First-principles data

compound, symmetry, theory, computed VBM–CBM gap [eV]
Ga4Ge3, "P-4m2, no. 115", r2SCAN, 0.00
NbO4SeF, "P3_1, no. 144", r2SCAN+rVV10, 3.56